Calculated properties

According to HSE06 hybrid DFT, a (001)-oriented surface of TlCO₂H (space group Pnna, #52) (11.7 Å slab) has a VBM depth below vacuum of 7.08 eV.